According to r2SCAN ΔSCF on r2SCAN+rVV10 geometries, a surface Mo atom (bonded to 10 Mo, and to N of the adsorbate; 0.1 Å above the adsorbate-free surface's top heavy atom) beside intact adsorbed SiH3(NMe2) on clean Mo(110) surface (coverage 0.89 per nm²) (remark: its lab check passed, but had no case like this; at best metastable, as a reacted form is lower) has a core-level Mo 3d5/2 binding energy (from the Fermi level, calibrated to one measured line) of 227.84 eV, a core-level Mo 3d5/2 binding-energy shift (relative to the substrate's own line) of -0.05 eV, an initial-state part of the Mo 3d5/2 shift (relative to the substrate's own line) of 0.08 eV and a final-state (screening) part of the Mo 3d5/2 shift (relative to the substrate's own line) of -0.13 eV.